## baddeleyite-type hafnium dioxide, Ru replacing Hf (Ru$_{Hf}$), lowest-energy structure taken separately for each charge
r²SCAN results
remark: not checked against measurements
charge-state -1 relaxation volume, Fermi level pinned to the valence band edge: 1.0 Å^3
relaxation volume of the defect with charge -1, electron chemical potential at the CBM: 0.2 Å^3

## theta-aluminium oxide (C2/m), H interstitial (H$_{i}$), lowest-energy structure taken separately for each charge
HSE results
remark: not checked against measurements
charge-state +1 relaxation volume, Fermi level pinned to the valence band edge: 2.5 Å^3
relaxation volume of the defect with charge +1, electron chemical potential at the CBM: 9.8 Å^3
strain derivative of the defect formation energy, dE_f/dε, for biaxial tension in the (001) plane, q = +1, E$_F$ at the VBM: -69 meV/%
first derivative of the defect formation energy with respect to tensile strain, [100] uniaxial stress, q = +1, Fermi level pinned at the top of the valence band: -33 meV/%

## diamond cubic Si (Fd-3m), Ge on Si's site next to N on Si's site, in its lowest form at each charge
HSE results
defect relaxation volume for q = 0: -17.3 Å^3
strain derivative of the formation energy in charge state 0 under tensile biaxial strain in the (001) plane: 133 meV/%
strain sensitivity of the defect formation energy under [110] uniaxial tensile stress, signed minimum over orientations (q = 0): 5 meV/%
strain derivative of the defect formation energy for uniaxial stress along [110] (tensile strain positive), charge state 0, maximum over defect orientations: 120 meV/%

## 4H-silicon carbide, B replacing C (B$_{C}$), lowest-energy structure taken separately for each charge
r²SCAN results
remark: not checked against measurements
defect relaxation volume for q = 0: 4.8 Å^3
strain derivative of the formation energy in charge state 0 under tensile biaxial strain in the (001) plane: -89 meV/%
strain sensitivity of the defect formation energy under [100] uniaxial tensile stress, signed minimum over orientations (q = 0): -75 meV/%
strain derivative of the defect formation energy for uniaxial stress along [100] (tensile strain positive), charge state 0, maximum over defect orientations: 15 meV/%

## Rh (metallic rhodium) (Fm$\bar{3}$m), Cd substitutional (Cd$_{Rh}$)
GGA-PBEsol results
remark: this method missed its lab check
trace of the relaxation volume tensor: 4.5 Å^3
rate of change of formation energy with (111) in-plane biaxial tensile strain: -123 meV/%
strain derivative of the defect formation energy under uniaxial tension along [100]: -32 meV/%

## wurtzite gallium(III) nitride, P replacing N adjacent to a N monovacancy (P$_{N}$–V$_{N}$), lowest-energy structure taken separately for each charge
r²SCAN results
remark: not checked against measurements
charge-state -1 relaxation volume, Fermi level pinned to the valence band edge: 12.4 Å^3
relaxation volume of the defect with charge -1, electron chemical potential at the CBM: 6.7 Å^3
strain derivative of the defect formation energy, dE_f/dε, for biaxial tension in the (001) plane, q = -1, E$_F$ at the VBM: -149 meV/%
strain derivative of the defect formation energy for uniaxial stress along [100] (tensile strain positive), charge state -1, E$_F$ at the VBM, minimum over defect orientations: -98 meV/%
maximum strain derivative of the defect formation energy over orientations, uniaxial tension along [100], charge state -1, Fermi level at the VBM: 46 meV/%

## theta-copper dialuminide, Ni replacing Cu (Ni$_{Cu}$)
r²SCAN results
remark: not checked against measurements
trace of the relaxation volume tensor: -2.8 Å^3
rate of change of formation energy with (001) in-plane biaxial tensile strain: 19 meV/%
strain derivative of the defect formation energy under uniaxial tension along [100]: 6 meV/%

## monoclinic zirconium oxide, H interstitial (H$_{i}$), ground-state configuration along the migration path
r²SCAN results
remark: a rival form or path lies close; not checked against measurements
charge-state +1 relaxation volume, Fermi level pinned to the valence band edge: -0.5 Å^3
relaxation volume of the defect with charge +1, electron chemical potential at the CBM: -0.4 Å^3

## MnP-type nickel monosilicide (Pnma), B replacing Si (B$_{Si}$)
r²SCAN results
remark: not checked against measurements
trace of the relaxation volume tensor: -6.4 Å^3
rate of change of formation energy with (001) in-plane biaxial tensile strain: 135 meV/%
strain derivative of the defect formation energy under uniaxial tension along [100]: 6 meV/%

## Ni2Al3 (P-3m1), Al vacancy, the 2d Al site
r²SCAN results
relaxation volume in a 180-site supercell: -3.4 Å^3
minimum distance between the vacant lattice site and Ni: 2.40 Å

## wurtzite aluminum nitride, Cr replacing Al (Cr$_{Al}$), lowest-energy structure taken separately for each charge
HSE results
remark: not checked against measurements
defect relaxation volume for q = 0: 2.8 Å^3
strain derivative of the formation energy in charge state 0 under tensile biaxial strain in the (001) plane: -104 meV/%
strain sensitivity of the defect formation energy under [100] uniaxial tensile stress, signed minimum over orientations (q = 0): -65 meV/%
strain derivative of the defect formation energy for uniaxial stress along [100] (tensile strain positive), charge state 0, maximum over defect orientations: -23 meV/%

## hcp Co (P63/mmc), Cr on Co's site
RPBE results
remark: this method missed its lab check
trace of the relaxation volume tensor: 0.4 Å^3
rate of change of formation energy with (001) in-plane biaxial tensile strain: -28 meV/%
strain derivative of the defect formation energy under uniaxial tension along [100]: -8 meV/%

## hcp Ru (P63/mmc), P on Ru's site
RPBE results
remark: the same calculation in PBEsol missed its lab check
trace of the relaxation volume tensor: -1.5 Å^3
rate of change of formation energy with (001) in-plane biaxial tensile strain: 41 meV/%
strain derivative of the defect formation energy under uniaxial tension along [100]: 15 meV/%

## β-Ga2O3 (C2/m), Ag on Ga's site, in its lowest form at each charge
HSE results
remark: not checked against measurements
charge-state -1 relaxation volume, Fermi level pinned to the valence band edge: 10.3 Å^3
relaxation volume of the defect with charge -1, electron chemical potential at the CBM: 2.9 Å^3

## rock salt tantalum monocarbide, Ge replacing Ta (Ge$_{Ta}$)
r²SCAN results
remark: not checked against measurements
trace of the relaxation volume tensor: 0.3 Å^3
rate of change of formation energy with (001) in-plane biaxial tensile strain: -11 meV/%
strain derivative of the defect formation energy under uniaxial tension along [100]: -5 meV/%

## C54 titanium disilicide, Ru replacing Ti (Ru$_{Ti}$)
RPBE results
remark: not checked against measurements
trace of the relaxation volume tensor: -5.8 Å^3
rate of change of formation energy with (001) in-plane biaxial tensile strain: 82 meV/%
strain derivative of the defect formation energy under uniaxial tension along [100]: 46 meV/%

## Al$_3$Sc (scandium trialuminide) (Pm$\bar{3}$m), Mg substituting for Sc at the (111) antiphase boundary, one half-crystal displaced by 1/2[1$\bar{1}$0] relative to the other
r²SCAN (VASP) results
relaxation volume far from the fault: 0.9 Å^3

## C (carbon) (Fd$\bar{3}$m), nitrogen–vacancy centre (N$_{C}$–V$_{C}$), lowest-energy structure taken separately for each charge
HSE results
charge-state +1 relaxation volume, Fermi level pinned to the valence band edge: -0.4 Å^3
relaxation volume of the defect with charge +1, electron chemical potential at the CBM: 0.4 Å^3
strain derivative of the defect formation energy, dE_f/dε, for biaxial tension in the (001) plane, q = +1, E$_F$ at the VBM: 21 meV/%
strain derivative of the defect formation energy for uniaxial stress along [110] (tensile strain positive), charge state +1, E$_F$ at the VBM, minimum over defect orientations: -60 meV/%
maximum strain derivative of the defect formation energy over orientations, uniaxial tension along [110], charge state +1, Fermi level at the VBM: 81 meV/%

## cubic scandium(III) oxide (Ia$\bar{3}$), Mg replacing Sc (Mg$_{Sc}$), lowest-energy structure taken separately for each charge
r²SCAN results
remark: not checked against measurements
charge-state -1 relaxation volume, Fermi level pinned to the valence band edge: -1.0 Å^3
relaxation volume of the defect with charge -1, electron chemical potential at the CBM: -2.3 Å^3
strain derivative of the defect formation energy, dE_f/dε, for biaxial tension in the (001) plane, q = -1, E$_F$ at the VBM: 13 meV/%
strain derivative of the defect formation energy for uniaxial stress along [110] (tensile strain positive), charge state -1, E$_F$ at the VBM, minimum over defect orientations: 1 meV/%
maximum strain derivative of the defect formation energy over orientations, uniaxial tension along [110], charge state -1, Fermi level at the VBM: 9 meV/%

## InGaZnO$_4$ (IGZO) (P2/m), Al replacing Ga adjacent to the F interstitial (Al$_{Ga}$–F$_{i}$), cation-ordered structure, lowest-energy configuration for each charge state
HSEsol results
remark: not checked against measurements
defect relaxation volume for q = 0: 6.4 Å^3

## hexagonal La2O3 (P-3m1), Y on La's site, in its lowest form at each charge
r²SCAN results
remark: not checked against measurements
defect relaxation volume for q = 0: -7.2 Å^3
strain derivative of the formation energy in charge state 0 under tensile biaxial strain in the (001) plane: 72 meV/%
slope of defect formation energy vs. axial tensile strain, uniaxial stress in the [100] direction, q = 0: 14 meV/%

## cubic zirconium mononitride, C interstitial (C$_{i}$), ground-state configuration along the migration path
GGA-PBEsol results
remark: not checked against measurements
trace of the relaxation volume tensor: 10.7 Å^3

## W (Im-3m), Ni on W's site
GGA-PBEsol results
remark: this method missed its lab check
trace of the relaxation volume tensor: -4.0 Å^3
rate of change of formation energy with (110) in-plane biaxial tensile strain: 93 meV/%
strain derivative of the defect formation energy under uniaxial tension along [100]: 36 meV/%

## cubic boron arsenide, H interstitial (H$_{i}$), ground-state configuration along the migration path
GGA-PBEsol results
remark: not checked against measurements
charge-state +1 relaxation volume, Fermi level pinned to the valence band edge: 7.5 Å^3
relaxation volume of the defect with charge +1, electron chemical potential at the CBM: 6.4 Å^3

## Si2N2O (Cmc21), Co on Si's site, in its lowest form at each charge
DD-r²SCAN results
remark: not checked against measurements
charge-state -1 relaxation volume, Fermi level pinned to the valence band edge: 10.1 Å^3
relaxation volume of the defect with charge -1, electron chemical potential at the CBM: 0.0 Å^3